Compound; Space group; Theory; Remark; Energy of mixing from Sr4RhAu and Ba4RhAu in the P4/mmm structure [meV/atom]
Ba2Sr2RhAu; P-4m2; DFT (PBEsol); doubtful: the cell and its end members may not have kept one structure; 8.821